orthorhombic hafnium vanadium oxide HfVO4 (Pmmm) by LDA => total magnetic moment per atom 0.2 μ_B/atom
cubic tungsten manganese silicide WMn2Si (Fm-3m), (110) facet, film thickness 6.1 Å by PBEsol => total magnetic moment per atom 0.3 μ_B/atom
hexagonal Ir-Co compound IrCo (P-6m2), (11-20) facet, film thickness 5.3 Å by r2SCAN => total magnetic moment per atom 1.4 μ_B/atom
monoclinic Mo2 Se5 Te1 V1 (Cm) by r2SCAN => total magnetic moment per atom 0.1 μ_B/atom
MnGa3 (P42/mnm) by PBEsol => total magnetic moment per atom 0.2 μ_B/atom
rhombohedral Ti-Pd-Sn compound Ti2Pd2Sn (R-3m) by vdW-DF => total magnetic moment per atom 0.3 μ_B/atom
monoclinic barium iron nitride BaFeN3 (C2/m) by WC => total magnetic moment per atom 0.0 μ_B/atom
orthorhombic Ta-Co compound TaCo5 (Cmmm), (100) facet, film thickness 5.3 Å by r2SCAN+rVV10 => total magnetic moment per atom 1.2 μ_B/atom
orthorhombic Fe-Ir compound Fe5Ir (Cmmm) by HSE06 => total magnetic moment per atom 2.6 μ_B/atom
orthorhombic chromium cobalt phosphide CrCoP (Pnma), (010) facet, film thickness 7.0 Å by PBEsol => total magnetic moment per atom 0.6 μ_B/atom
orthorhombic manganese aluminum boride Mn3Al2B2 (Cmmm), (100) facet, film thickness 5.7 Å by r2SCAN => total magnetic moment per atom 1.2 μ_B/atom
Hf2TiIrO8 (Cmm2), (010) surface, 10.1 Å film by r2SCAN => total magnetic moment per atom 0.1 μ_B/atom
hexagonal Sc-Ru-Co-Sn compound Sc3RuCo2Sn3 (P-62m), (10-10) facet, film thickness 12.8 Å by PBEsol => total magnetic moment per atom 0.0 μ_B/atom
Co2Pd3Ni2 (R3m), (11-20) surface, 3.9 Å film by PBEsol => total magnetic moment per atom 0.9 μ_B/atom
monoclinic Mn1 O5 Se2 (C2/c), (001) facet, film thickness 7.6 Å by LDA => total magnetic moment per atom 0.6 μ_B/atom
Co2Pt2NiAl, (010) film, about 7 Å thick (on the ordered crystal's own axes), with Fe for the outermost Al by HISS => total magnetic moment per atom 1.2 μ_B/atom